Simulation summary

A-La2O3, manganese-for-lanthanum substitution, charge +1, spin 3/2, about Cs symmetry, nucleus: La with 7 O at 2.32 to 2.71 Å, 3.36 Å from the atom with the most spin, mean of 3 alike
functional: PBEsol on HSE06 geometries
remark: hardly checked against measurements for such a metal; this charge is never the stable one; the isotropic part lacks core polarization
¹³⁹La Fermi contact hyperfine coupling: 18.4 MHz
anisotropic ¹³⁹La hyperfine coupling constant b (A∥ = a + 2b): 1.86 MHz